Computed values

crystal; space group; system; functional; remark; result; measured
intermetallic MgZrCo₄; F4̄3m, cubic; -; GGA-PBEsol; -; net magnetic moment 0.51 μB/atom; -
Ca3Sb2S4Te2; R-3m; -; DFT-LDA; -; volume 25.1 Å³/atom; -
intermetallic Ba₂Au; P3̄m1, trigonal; -; GGA-PBEsol; -; "lowest optical phonon at the zone centre (negative if imaginary) 61.80 cm⁻¹; resistivity from phonons at 300 K (in the basal plane) 32.63 μΩ cm; resistivity from phonons at 300 K (along c) 31.48 μΩ cm; electron-phonon coupling constant λ 0.293; electrons' mean free path at 300 K 8.341 nm"; -
potassium sodium niobium selenide (K₂NaNbSe₄); I4̄2m, tetragonal; -; GGA-PBEsol; -; static dielectric constant 9.7; -
intermetallic HfZrMoAu; P4mm, tetragonal; -; GGA-PBEsol; -; "density of states within about 0.2 eV of the Fermi level 0.751 states/eV per atom; mean Fermi velocity 4.150 10⁵ m/s; shear modulus (Hill average) 48.35 GPa; Young's modulus (Hill average) 131.7 GPa; elastic constant C11 244.7 GPa; elastic constant C12 129.2 GPa"; -
Cs2NaCdF6; Fm-3m; +2.4% biaxial strain in the (001) plane; MS1; -; "density of states within about 0.2 eV of the Fermi level 0.884 states/eV per atom; energy relative to the unstrained cell 3.049 meV/atom; mean in-plane stress, positive in tension 1.293 GPa"; -
intermetallic Ti₂WAl₃; P3̄m1, trigonal; -; r2SCAN meta-GGA; -; formation energy -0.27 eV/atom; -
intermetallic V₂Cu₅Pd; C222, orthorhombic; -; r2SCAN meta-GGA; not the ground state; volume 12.8 Å³/atom; -
rubidium cadmium oxide (Rb₂CdO₂); Ibam, orthorhombic; fixed Rb₂ZnO₂ cell; r2SCAN meta-GGA; -; "lowest optical phonon at the zone centre (negative if imaginary) 51.18 cm⁻¹; mean electronic relative permittivity 3.442; long-wavelength refractive index (mean over directions) 1.855"; -
ordered Mg₀.₅Zn₀.₅O; P6̄m2, hexagonal; +1% (101̄0) biaxial strain; HSE06 hybrid DFT; -; theoretical band gap 2.81 eV; Mg0.5Zn0.5O (alloy): band gap 4.5 eV (film)
intermetallic MgSc₂Hf; P4/mmm, tetragonal; -; r2SCAN meta-GGA; -; "density of states within about 0.2 eV of the Fermi level 0.917 states/eV per atom; mean Fermi velocity 2.472 10⁵ m/s"; -
ordered ZnSe₀.₅Te₀.₅; I4̄2d, tetragonal; -; Stillinger-Weber (force field); -; "shear modulus (Hill average) 31.98 GPa; Young's modulus (Hill average) 83.96 GPa; energy relative to the P3m1 structure -14.51 meV/atom; Poisson's ratio (Hill average) 0.313; longitudinal speed of sound in a polycrystal 4.632 km/s; transverse speed of sound in a polycrystal 2.418 km/s"; -